DFT results

[r2SCAN meta-GGA] ScNbO₄ (scandium niobate) (space group Pnc2), at 300 K: 100 × F_cubic/F_harmonic at classical thermal displacements = 14, Γ_4ph as a percentage of Γ_total for heat-carrying phonons = 3, percent of lattice heat conduction due to interband phonon tunneling = 6
[HSE06 with spin–orbit coupling] CaNbF₇ (space group P2₁/m), negative charge carriers (e⁻) (remark: The electrons are so heavy that they may hop rather than move in bands, which the calculation assumes): S at carrier concentration 1e+18 cm⁻³ and T = 600 K = -854 μV/K, S at carrier concentration 1e+19 cm⁻³ and T = 600 K = -656 μV/K, S at carrier concentration 1e+20 cm⁻³ and T = 600 K = -458 μV/K, S at carrier concentration 1e+21 cm⁻³ and T = 600 K = -258 μV/K